Simulation summary

When Rh3Ti2Y (space group P4/mmm) is calculated with hybrid DFT (HSE06), the ΔHf is -0.98 eV atom⁻¹.